Q: What does spin-polarised G0W0@r2SCAN give for CrNbO4 (space group Cmmm) (start: r²SCAN)?
A: The energy of the lowest unoccupied d state above the CBM (G0W0 from r2SCAN) is 0.00 eV.

Q: What does spin-polarised G0W0@r2SCAN give for MgMn(CO3)2 (space group R-3) (start: r²SCAN)?
A: The energy of the lowest unoccupied d state above the CBM (G0W0 from r2SCAN) is 0.00 eV.